DFT results

Crystal  Symmetry  System  Functional  Remark  Result
ScNi2P2(100) surface  I4/mmm  3.7 Å thick  DFT-PBEsol  -  surface energy 1.8 J/m²
LuCuAl  P-62m  (10-10) surface, 6.0 Å film  DFT-HSE06  -  calculated VBM–CBM gap 0.0 eV
Sc6N5  C2/m  -  DFT-r2SCAN  -  E_f -2.0 eV/atom
InGaAl2P4  P2221  neutral V_{In}, 32-atom cell, μ_i = μ_i(pure element)  DFT-PBEsol  -  E_f 4.1 eV
LFP (LiFePO4)  Cmcm  neutral P_{Li}, simulation box of 28 atoms  vdW-DF-C09  -  total magnetization of the cell 16 μ_B; largest on-site spin moment 3.604 μ_B
Ba2Mg2AsPO  Cmcm  -  DFT-HSE06  -  calculated VBM–CBM gap 1.0 eV
Ag3InAl2Se6  I-4  Pb_{Al} (site 3 of 3), sublattice concentration 1/4  DFT (LDA)  doubtful: it includes the strain energy of another functional's geometry  substitution energy 2.1 eV
CrTaC2(110) surface  P4/mmm  8.6 Å thick  DFT-r2SCAN  doubtful  work function Φ 4.1 eV
hexagonal gallium sesquisulfide  -  Se_{S} (site 1 of 3), sublattice concentration 1/18  WC  doubtful: it includes the strain energy of another functional's geometry  substitution energy 0.3 eV
MgIn2SnAs4  I-42m  -  DD-r2SCANH  -  calculated widest gap in the density of states around E_F 0.960 eV; calculated highest occupied to lowest unoccupied eigenvalue gap 0.960 eV
TiPt  P4/mmm  -  DFT-PBEsol  -  E_f -0.9 eV/atom
ZrWO4  I41/amd  neutral Zr_{W}, simulation box of 24 atoms  DFT-r2SCAN  -  density of states within about 0.4 eV of the Fermi energy 0.513 states/eV per atom
Co5Ni2  -  (001) thin film, roughly 11 Å in thickness, corresponding to a {210} face of the cubic parent  HISS  doubtful: the run may have ended in a false, metastable or unconverged electronic or spin state  work function Φ 4.2 eV
Zn3Se2Te  P3m1  P_{Se} (site 1 of 2), sublattice concentration 1/8  DFT-HSE06  -  calculated widest gap in the density of states around E_F 1.814 eV; calculated highest occupied to lowest unoccupied eigenvalue gap 0.000 eV
H6CoN2Cl2  Imma  neutral N_{Cl}, simulation box of 44 atoms  PBEsol+SOC  -  total magnetization of the cell 4.002 μ_B; largest on-site spin moment 0.959 μ_B; maximum absolute m_orb over all atomic sites 0.111 μ_B
aluminum nitride (AlN)  R3m  neutral V_{N} (site 1 of 5), simulation box of 70 atoms  DFT-PBEsol  -  total magnetization of the cell 1 μ_B; largest on-site spin moment 0.059 μ_B
Fe5Ir7  Cmmm  -  DFT-r2SCAN  not the ground state  B_0 252 GPa
Zn5Se2Te3(100) surface  Imm2  4.2 Å thick  DFT (LDA)  -  electron affinity χ 3.0 eV
PdAu4In(100) surface  C2/m  8.7 Å thick  DFT (LDA)  doubtful  density of states within about 0.2 eV of the Fermi energy 0.535 states/eV per atom
IrNi3  P4/mmm  -  HISS  doubtful: the cells may be in different spin or electronic states, so their differences needn't come from the stated change  density of states within about 0.2 eV of the Fermi energy 0.477 states/eV per atom; electron spin polarization in an energy window around E_F -50.15 %; largest on-site spin moment 1.034 μ_B
MgHf2Ga9  P4/mmm  neutral Ga_{Hf}, 24-atom cell, μ_i = μ_i(pure element)  PET-OMAD-S (machine-learned potential)  -  E_f 1.9 eV
Mg8YZn4  I4/mmm  Li_{Mg} (14-fold site), sublattice concentration 1/32  DFT-PBEsol  -  density of states within about 0.4 eV of the Fermi energy 0.354 states/eV per atom
CrSb3Se6S2  C2/m  -  rev-vdW-DF2  -  density of states within about 0.4 eV of the Fermi energy 0.340 states/eV per atom; electron spin polarization in an energy window around E_F -0.36 %; largest on-site spin moment 2.289 μ_B; CrSb3S8–CrSb3Se8 mixing energy (R-3m endmembers as reference) 1.890 meV atom⁻¹
Sn6GeSi3  R3m  neutral Si vacancy (next to 3 Si and 1 Sn), 30-atom cell  DFT-HSE06  -  density of states within about 0.4 eV of the Fermi energy 0.209 states/eV per atom
GaAl3P4  Amm2  neutral V_{P} (next to 4 Al), simulation box of 32 atoms  DFT-r2SCAN  -  mean radial displacement of the defect's first coordination shell (positive outward) -0.155 Å; largest displacement of a host atom 0.339 Å
Ag2CuSnSe4  I-4  Au_{Cu}, sublattice concentration 1/4  vdW-DF2  doubtful: it includes the strain energy of another functional's geometry  substitution energy 0.7 eV
Ru2BiO6  P-31m  -  DFT-PBEsol  -  density of states within about 0.2 eV of the Fermi energy 0.794 states/eV per atom; Hill shear modulus 55.14 GPa; VRH Young's modulus 146.1 GPa; elastic modulus C11 249.5 GPa; elastic modulus C12 137.2 GPa; elastic modulus C13 110.2 GPa
Ba2LaRh(100) surface  P4/nmm  10.2 Å thick  DFT-r2SCAN  -  work function Φ 2.3 eV
TaFeTe2  P3m1  sheet, 3 layers  optB86b-vdW  doubtful  work function Φ 4.5 eV
Ba2Sr2P2O  I4/mmm  (100) surface, 12.1 Å film  DFT (LDA)  -  surface energy 0.9 J/m²
NaMg2AlS4(100) surface  I-42m  9.0 Å thick  DFT-r2SCAN  -  electron affinity χ 3.6 eV
GaAl3As2Sb2(11-20) surface  P3m1  10.4 Å thick  DFT-HSE06  -  calculated minimum direct band gap 1.660 eV